With r2SCAN, we obtain for cubic Mn$_3$Ni$_9$Ga$_3$Al in #221 an interband part of Im ε(ω) at a photon energy of 3 eV of 10 and an interband part of Im ε(ω) at a photon energy of 5 eV of 7.3.